* LaAgN (P4/nmm, #129): HSE06 frequency of the lowest Γ-point optical mode (negative values denote imaginary frequencies) 75.39 cm^-1
* SrNi2As2 (I4/mmm, #139), under biaxial strain of +3% in the (100) plane, other dimensions fixed: r²SCAN frequency of the lowest Γ-point optical mode (negative values denote imaginary frequencies) -39.98 cm^-1
* BeCdGeTe4 (I-4, #82): HSE06 frequency of the lowest Γ-point optical mode (negative values denote imaginary frequencies) 53.90 cm^-1
* Sr3InO (Pm-3m, #221), +1% equibiaxial strain in (001): GGA-PBEsol frequency of the lowest Γ-point optical mode (negative values denote imaginary frequencies) 81.31 cm^-1, basal-plane ρe-ph at 300 K 91.50 μΩ cm, c-axis electron-phonon resistivity at 300 K 86.44 μΩ cm, electron-phonon coupling constant λ 0.512, electron mean free path (EMFP) at 300 K 3.377 nm
* GdSF (P4/nmm, #129): vdW-DF2 frequency of the lowest Γ-point optical mode (negative values denote imaginary frequencies) 77.92 cm^-1
* CsRbLa2O4 (P-6m2, #187), +1.5% equibiaxial strain in (0001): r²SCAN+D3(BJ) frequency of the lowest Γ-point optical mode (negative values denote imaginary frequencies) 35.66 cm^-1, direction-averaged optical dielectric constant 3.709, zero-frequency electronic refractive index (directional average) 1.926, double refraction (ne − no) -0.124
* In6NP4As (P3m1, #156): GGA-PBEsol frequency of the lowest Γ-point optical mode (negative values denote imaginary frequencies) 30.51 cm^-1
* FeSi2 (P4/mmm, #123): PET-OMat-S (machine-learned potential) frequency of the lowest Γ-point optical mode (negative values denote imaginary frequencies) 214.6 cm^-1
* PdSe2 (P2_1/c, #14): WC (remark: doubtful: the cell's symmetry or starting geometry may have kept it from a lower structure) frequency of the lowest Γ-point optical mode (negative values denote imaginary frequencies) 51.23 cm^-1
* Ti3Mn2Fe (P4/mmm, #123), -3% equibiaxial strain in (001): GGA-PBEsol frequency of the lowest Γ-point optical mode (negative values denote imaginary frequencies) 114.4 cm^-1
* InNiF6 (R-3, #148), +1.5% axial strain in the [0001] direction: r²SCAN frequency of the lowest Γ-point optical mode (negative values denote imaginary frequencies) 137.1 cm^-1
* LiZnAs (P6_3/mmc, #194): PET-OMAD-S (machine-learned potential) frequency of the lowest Γ-point optical mode (negative values denote imaginary frequencies) -100.7 cm^-1
* CaLaNb2O6 (R32): GGA-PBEsol frequency of the lowest Γ-point optical mode (negative values denote imaginary frequencies) -56.91 cm^-1
* CuPtSn8 (C222, #21): r²SCAN frequency of the lowest Γ-point optical mode (negative values denote imaginary frequencies) 39.68 cm^-1
* PdNiSi (P4_2/mmc, #131): GAM frequency of the lowest Γ-point optical mode (negative values denote imaginary frequencies) 145.5 cm^-1
* Ta4AlW5 (P4/mmm, #123), +0.5% equibiaxial strain in (001): SevenNet-0 (machine-learned potential) frequency of the lowest Γ-point optical mode (negative values denote imaginary frequencies) 40.72 cm^-1
* AuInSb (R-3m, #166): GGA-PBEsol frequency of the lowest Γ-point optical mode (negative values denote imaginary frequencies) 37.92 cm^-1
* NaLiAu2Pb2Te4 (P2, #3), -2% axial strain in the [100] direction: HSE06 frequency of the lowest Γ-point optical mode (negative values denote imaginary frequencies) 25.34 cm^-1
* Cd3Zn2Se3STe (Cm), -1% uniaxial strain along [010]: Stillinger-Weber (force field) frequency of the lowest Γ-point optical mode (negative values denote imaginary frequencies) 59.60 cm^-1
* LaTiAu2Ga (I-4m2, #119): HSE06 frequency of the lowest Γ-point optical mode (negative values denote imaginary frequencies) 71.94 cm^-1
* hexagonal ZrO (P-62m): HSE06 frequency of the lowest Γ-point optical mode (negative values denote imaginary frequencies) 195.4 cm^-1
* Hf8CuRuRh2 (I4/mmm): PET-MAD-S 1.6 (machine-learned potential) frequency of the lowest Γ-point optical mode (negative values denote imaginary frequencies) 58.84 cm^-1
* GaSc3N3As (P3m1, #156): HSE06 frequency of the lowest Γ-point optical mode (negative values denote imaginary frequencies) 40.16 cm^-1
* BaAg5 (F-43m, #216): HISS frequency of the lowest Γ-point optical mode (negative values denote imaginary frequencies) 39.20 cm^-1
* FePTe (P2_1/c, #14), lattice parameters set to FeAsTe values: GGA-PBEsol frequency of the lowest Γ-point optical mode (negative values denote imaginary frequencies) 103.7 cm^-1
* Ga3Al2P4N (R3m, #160): r²SCAN frequency of the lowest Γ-point optical mode (negative values denote imaginary frequencies) 62.01 cm^-1
* SrZrO3 (R3c, #161): GGA-PBEsol frequency of the lowest Γ-point optical mode (negative values denote imaginary frequencies) -44.39 cm^-1
* GaAlAsSb (Pmc2_1, #26), +0.5% equibiaxial strain in (100): GGA-PBEsol frequency of the lowest Γ-point optical mode (negative values denote imaginary frequencies) 46.42 cm^-1
* HfTa2NbC4 (Pmmm, #47): PET-OMAD-S (machine-learned potential) frequency of the lowest Γ-point optical mode (negative values denote imaginary frequencies) 85.86 cm^-1
* Pt5AlSn (P4/mmm, #123): PET-OMat-S (machine-learned potential) frequency of the lowest Γ-point optical mode (negative values denote imaginary frequencies) 64.65 cm^-1
* rock-salt GaTe, sheared by +6.75% between the [001] and [110] axes: HSE06 frequency of the lowest Γ-point optical mode (negative values denote imaginary frequencies) 58.64 cm^-1
* BaRhCoP2 (I-4m2, #119): SevenNet-0 (machine-learned potential) frequency of the lowest Γ-point optical mode (negative values denote imaginary frequencies) 57.06 cm^-1